Calculated properties

According to r2SCAN+rVV10, MoCl5 adsorbed on a full inhibitor layer of pyridine (bound by pyridine → C5H4N* + ½ H2; 4.6 per nm²), less one molecule per cell, on bare (110) face of molybdenum (supercell area of 1.54 nm²) (remark: the adsorbed precursor is ionized, so this holds only at about one per cell) has a closest Cl···Mo contact, Cl of the molecule to Mo of the surface of 3.49 Å, a vertical distance of the precursor's Mo above the undisturbed layer's highest heavy atom of 1.6 Å and a net Bader charge of the adsorbed molecule of -0.99 e.